First-principles data

compound; symmetry; theory; result
hexagonal Ta6MnGa2; P-62m; r2SCAN meta-GGA; "nearest neighbours (Ta–Mn) 2.47 Å; nearest neighbours (Ta–Ga) 2.74 Å"
tetragonal PtAu2Zn3; P4/mmm; r2SCAN meta-GGA; "nearest neighbours (Pt–Zn) 2.65 Å; nearest neighbours (Au–Zn) 2.75 Å"
tetragonal RbLaCu2F8; I422; r2SCAN meta-GGA; "nearest neighbours (Cu–F) 1.88 Å; nearest neighbours (La–F) 2.43 Å; nearest neighbours (Rb–F) 2.78 Å"
triclinic C14H10N4O3; P-1; r2SCAN+rVV10; "nearest neighbours (H–N) 1.03 Å; nearest neighbours (C–H) 1.08 Å; nearest neighbours (O–N) 1.23 Å; nearest neighbours (C–O) 1.24 Å; nearest neighbours (C–N) 1.31 Å; nearest neighbours (N–N) 1.31 Å"
orthorhombic Ba4RhO; Cmcm; r2SCAN meta-GGA; "nearest neighbours (Ba–O) 2.48 Å; nearest neighbours (Ba–Rh) 2.95 Å"
hexagonal TiVInC; P63mc; r2SCAN meta-GGA; "nearest neighbours (V–C) 2.05 Å; nearest neighbours (Ti–C) 2.10 Å; nearest neighbours (V–In) 2.92 Å"
monoclinic RbLaSiSe4; P21/m; r2SCAN+rVV10; "nearest neighbours (Si–Se) 2.24 Å; nearest neighbours (La–Se) 3.02 Å; nearest neighbours (Rb–Se) 3.44 Å"
tetragonal Hf5NbSi4; P4/m; r2SCAN meta-GGA; "nearest neighbours (Si–Si) 2.42 Å; nearest neighbours (Hf–Si) 2.69 Å; nearest neighbours (Nb–Si) 2.73 Å"
tetragonal Sr2Rh4ZnSn3; P-4m2; r2SCAN meta-GGA; "nearest neighbours (Rh–Sn) 2.60 Å; nearest neighbours (Rh–Zn) 2.60 Å; nearest neighbours (Sr–Sn) 3.42 Å"
monoclinic RbNbNiS3; P21/m; r2SCAN meta-GGA; "nearest neighbours (Ni–S) 2.23 Å; nearest neighbours (Nb–S) 2.38 Å; nearest neighbours (Rb–S) 3.26 Å"
monoclinic Ag2PbSnF8; P2/m; r2SCAN meta-GGA; "nearest neighbours (Sn–F) 1.97 Å; nearest neighbours (Ag–F) 2.38 Å; nearest neighbours (Pb–F) 2.46 Å"
cubic Tl2NiPdCl6; Fm-3m; r2SCAN+U; "nearest neighbours (Ni–Cl) 2.40 Å; nearest neighbours (Pd–Cl) 2.50 Å; nearest neighbours (Tl–Cl) 3.47 Å"
tetragonal ordered SrIn0.5Ga0.5; P4/mmm; r2SCAN meta-GGA; "nearest neighbours (Sr–Ga) 3.45 Å; nearest neighbours (Sr–In) 3.45 Å"
monoclinic Tl2TiBr6; P21/c; r2SCAN+rVV10; "nearest neighbours (Ti–Br) 2.51 Å; nearest neighbours (Tl–Br) 3.33 Å"
Sc4CuAl3; P4/mmm; r2SCAN meta-GGA; "nearest neighbours (Sc–Cu) 2.79 Å; nearest neighbours (Sc–Al) 2.95 Å"
tetragonal Sr2Ag6P5; I4/mmm; r2SCAN meta-GGA; "nearest neighbours (P–P) 2.23 Å; nearest neighbours (Ag–P) 2.63 Å; nearest neighbours (Sr–P) 3.23 Å"
hexagonal NaC3O3N3H3Cl; P63/mmc; r2SCAN meta-GGA; "nearest neighbours (N–H) 1.04 Å; nearest neighbours (C–O) 1.23 Å; nearest neighbours (H–Cl) 2.06 Å; nearest neighbours (Na–O) 2.41 Å"
trigonal CsCe(SeO4)2; P-3; r2SCAN meta-GGA; "nearest neighbours (Se–O) 1.62 Å; nearest neighbours (Ce–O) 2.37 Å; nearest neighbours (Cs–O) 3.33 Å"
orthorhombic CuMo3O10·H2O; Pnma; r2SCAN+U; "nearest neighbours (O–H) 0.97 Å; nearest neighbours (Mo–O) 1.70 Å; nearest neighbours (Cu–O) 1.93 Å"
monoclinic Cs3PmAc2Se6; C2/m; r2SCAN+rVV10; "nearest neighbours (Pm–Se) 2.98 Å; nearest neighbours (Ac–Se) 3.12 Å; nearest neighbours (Cs–Se) 3.60 Å"
monoclinic Fe3CoNi6; P21/m; r2SCAN meta-GGA; "nearest neighbours (Ni–Ni) 2.43 Å; nearest neighbours (Fe–Co) 2.44 Å; nearest neighbours (Fe–Ni) 2.45 Å"
tetragonal Ba2ZnIn3Ga4; P-4m2; r2SCAN meta-GGA; "nearest neighbours (In–Ga) 2.74 Å; nearest neighbours (Zn–Ga) 2.76 Å; nearest neighbours (Ba–In) 3.60 Å"
tetragonal CaRhAuGa2; P4/nmm; r2SCAN meta-GGA; "nearest neighbours (Rh–Ga) 2.40 Å; nearest neighbours (Au–Ga) 2.62 Å; nearest neighbours (Ca–Ga) 3.29 Å"
ZrPdAl; P63/mmc; r2SCAN meta-GGA; "nearest neighbours (Pd–Al) 2.64 Å; nearest neighbours (Zr–Zr) 2.85 Å"
tetragonal TaV2Rh; P42/mmc; r2SCAN meta-GGA; "nearest neighbours (V–V) 2.40 Å; nearest neighbours (Ta–Ta) 2.51 Å; nearest neighbours (V–Rh) 2.70 Å"
orthorhombic ordered Ba0.2Sr0.2Ca0.6; Cmcm; r2SCAN meta-GGA; "nearest neighbours (Ba–Ca) 3.94 Å; nearest neighbours (Ca–Ca) 3.95 Å; nearest neighbours (Sr–Ca) 4.00 Å"
rhombohedral Rh2IrPd; R-3m; r2SCAN meta-GGA; "nearest neighbours (Rh–Ir) 2.67 Å; nearest neighbours (Pd–Pd) 2.71 Å"
tetragonal Pd4Pt4Al; I4/mmm; r2SCAN meta-GGA; "nearest neighbours (Pt–Pt) 2.70 Å; nearest neighbours (Pd–Al) 2.72 Å"
Dy5Ir4Si10; P4/mbm; r2SCAN meta-GGA; "nearest neighbours (Si–Si) 2.37 Å; nearest neighbours (Ir–Si) 2.38 Å; nearest neighbours (Dy–Si) 2.88 Å"
cubic Rb2LiRuF6; Fm-3m; r2SCAN meta-GGA; "nearest neighbours (Ru–F) 2.01 Å; nearest neighbours (Li–F) 2.11 Å; nearest neighbours (Rb–F) 2.91 Å"
monoclinic BaPt2Ge2; C2/m; r2SCAN meta-GGA; "nearest neighbours (Pt–Ge) 2.49 Å; nearest neighbours (Ba–Ge) 3.34 Å"
tetragonal Mn3Ni; I4/mmm; r2SCAN meta-GGA; "nearest neighbours (Mn–Mn) 2.56 Å; nearest neighbours (Mn–Ni) 2.58 Å"